[PBEsol] ordered Ge0.375Si0.625 in P3m1, no. 156, under +2.25% shear between [1-100] and [0001]: E(ε) − E(0) = 1.479 meV per atom, stress in shear = 0.998 GPa
[LDA] B2 CoAl in Pm-3m, no. 221, biaxial ε∥ = +0.5%, (001) plane: calculated electronic band gap = 0.0 eV [measured: unstrained CoAl (Pm-3m): band gap 0 eV (metallic, no gap)]
[PBE] TiSn3S8 in R-3m, no. 166, same cell size and shape as ZrSn3S8: mean nearest-neighbor separation = 2.542 Å, avg. NN distance at the Ti site (6 neighbors) = 2.502 Å
[PET-MAD-S 1.6 (machine-learned potential)] KLaHfNbO6 in F-43m, no. 216, at 4.5 gigapascals: mean atomic volume = 13 A^3/atom
[PBE] B2Te5 in I4/m, no. 87: density = 5.581 g cm⁻³, mean nearest-neighbor separation = 2.399 Å, length of lattice vector a = 7.981 Å, c lattice constant = 6.162 Å, avg. NN distance at the B site (4 neighbors) = 2.289 Å
[PBEsol] FeTaO2Te2 in P2/m, no. 10: enthalpy of formation = -1.0 eV/atom
[PBE+D3(BJ)] Sn3SSe5 in P3m1: enthalpy of formation = -0.4 eV/atom
[PBE] Fe3Rh in Fm-3m, no. 225, same cell size and shape as Fe3Al: DOS near EF (about ±0.2 eV) = 0.649 states/eV per atom, average Fermi velocity = 2.856 10⁵ m/s, DOS spin polarization near EF = 7.54 %, maximum atom-resolved spin moment = 2.734 Bohr magnetons
[r2SCAN] ordered GaAs0.75P0.25 in P-43m, no. 215, same cell size and shape as Al4As3P: directionally averaged hole effective mass (harmonic mean) = 0.143 mₑ
[HSE06@PBE] GeSi2O6 in C222, +0.5% biaxial strain in the (001) plane: calculated direct band gap = 6.774 eV
[SevenNet-l3i5 (machine-learned potential)] ordered HgSe0.25Te0.75 in P3m1, no. 156: elastic constant C44 = 9.87 GPa, Poisson's ratio (Hill) = 0.357, longitudinal sound speed in the polycrystalline material = 2.594 km s⁻¹, transverse wave speed cT in a polycrystalline solid = 1.223 km s⁻¹, Debye temperature derived from elastic moduli = 124.7 K
[PBE] Pt2CuAl in P4/mmm, no. 123, [110] axis strained uniaxially by +3%: mean atomic volume = 14 A^3/atom